[DFT-r2SCAN] Zr4AlGe7 (space group C2), neutral Al vacancy, 48-atom cell: average outward breathing displacement of the defect's nearest neighbours = -0.018 Å, largest atomic shift in the host crystal = 0.088 Å